Lu5CN4 (space group I4/mmm) by r2SCAN -> net magnetization 0.00 μB per atom